Simulation summary

We ran LDA on cubic Hg4Te3S in P-43m, cubic (remark: doubtful) and found that its Hill-averaged shear modulus GH is 10.39 GPa, its E_Hill is 29.15 GPa, its Poisson's ratio (Voigt–Reuss–Hill average) is 0.403, its polycrystalline longitudinal sound velocity is 2.823 km/s, its isotropic aggregate VS is 1.137 km/s and its Debye characteristic temperature from elastic data is 121.5 K. When a sheet of SnGeBi4Te8 in Cm (1 layer) is calculated with PBE+D3(BJ), the cleavage energy Ecl is 0.48 J m-2. When V_Mg^{0} in cubic BaMg4La in F-43m, cubic (24-atom supercell, elemental reference states) is calculated with PET-MAD-S 1.6 (machine-learned potential), the defect formation enthalpy ΔHf is 1.20 eV. When orthorhombic Li2VAlO4 in Pmmn, orthorhombic is calculated with PBE+U, the maximum local spin moment is 1.862 Bohr magnetons.